Calculated properties

DFT (r2SCAN) gives Sr6PN2F3 (space group C2/m, no. 12) a Sr–F nearest-neighbor distance of 2.51 Å, a Sr–N nearest-neighbor distance of 2.60 Å and a Sr–P nearest-neighbor distance of 2.92 Å.

r2SCAN+rVV10 gives C13H8Br3CuN2O (space group Pc, no. 7) an electron effective mass mn* (density of states) of 3.9 m_0, a Nc at 300 K of 1.9e+20 cm^-3, an energy distance from the lowest conduction band to the next of 0.00 eV, an effective mass of holes of 6.9 m_0, a hole density-of-states effective mass of 8.8 m_0 and a NV (300 K) of 6.5e+20 cm^-3.

r2SCAN+U predicts that Co3K8O8 (space group C2/m, no. 12) has a V/N of 20.5 Å^3/atom.

r2SCAN+rVV10 gives RhCoSr2Si2 (space group P-4m2, no. 115) (remark: metallic, and in good metals electrons carry most of the heat) a Pugh's ratio B/G of 1.32, a longitudinal sound velocity vL of 4.27 km/s, a shear wave velocity of 2.62 km/s, an average sound velocity of 2.89 km/s, a characteristic Debye temperature Θ of 300 K and an amorphous limit of the lattice thermal conductivity of 0.64 W/(m·K).

DFT (r2SCAN) gives AlNi2Si (space group P6_3/mmc, no. 194) a heat of formation of -0.58 eV per atom.

r2SCAN+rVV10 predicts that indium monofluoride (space group Pnma, no. 62) has a heat of formation of -1.82 eV per atom.

r2SCAN+rVV10 predicts that GdCl4 (space group C2/m, no. 12) has an E above hull of 81 meV per atom, an E_coh of 4.02 eV per atom and a D_calc of 3.24 g cm⁻³.

r2SCAN shifted to the HSE06 gap predicts that LaGeF7 (space group P21/c) has a direct-transition absorption onset at α = 1 × 10⁴ cm⁻¹ of 8.90 eV, a calculated optical absorption onset relative to Eg of 0.02 eV, a direct-transition absorption onset at α = 10 × 10⁴ cm⁻¹ of 9.04 eV, a direct-transition absorption coefficient α(589 nm) of 0.00 per μm and an ideal solar cell efficiency for a 0.5 μm thick absorber with direct absorption only of 0.0 %.